Simulation summary

Crystal, Symmetry, Functional, Remark, Result
Cs2SiTe3, "C2/m, #12", HSE06 hybrid DFT, -, computed smallest direct gap 1.95 eV
ThOs2P2(102) surface, "P4/nmm, #129", r2SCAN meta-GGA, -, γ_surf 1.66 J/m2
TlIn7P8S32, P2, HSE06+D3, -, cell volume per atom 23.1 A^3/atom
YBiO3(11-20) surface, "R3c, #161", r2SCAN meta-GGA, perhaps lowered by a distortion, γ_surf 0.88 J/m2
Ni12O13, "C2/m, #12", r²SCAN+U+rVV10, -, G 94 GPa; modulus of elasticity in tension 244 GPa
TiVGa6, "P4/mmm, #123", r²SCAN+rVV10, the magnetic order is undecided, max. atomic moment 0.16 μB; μ_0M 0.01 T; absolute value of the spin polarization at E_F 1 %; energetic preference for ferromagnetism over the lowest-lying alternative ordering -1 meV per magnetic atom
ScCoP, "Pnma, #62", r2SCAN meta-GGA, -, bulk elastic modulus 155 GPa
Ge4TeSe3, "R3m, #160", G0W0@r²SCAN (with r²SCAN's spin-orbit coupling added), -, "computed lowest direct G₀W₀ quasiparticle gap including SOC 0.37 eV; computed direct QP gap minus fundamental QP gap (G_0W_0, SOC included) 0.06 eV"